Computed values

formula, system, functional, remark, internuclear distance r between the attacked gallium and the leaving oxygen [angstrom], distance of the molecule's nitrogen atom from the attacked gallium atom [angstrom], distance between the N of the molecule and the transferred H [angstrom], distance between the leaving O and the transferred H [angstrom]
a-Ga2O3, "reaction Ga-O + NH3 → Ga-NH2 + H-O of one molecule with one Ga-O bond, final state of the reaction at one typical site: 1.84 Å bond, attacked Ga with 4 O neighbors, leaving O with 3 Ga neighbors, angles to the bond 114° and 114°", r²SCAN+rVV10, a learned potential made the glass; other bonds change too; the attacked bond doesn't fully break, 1.97, 2.04, 2.63, 0.97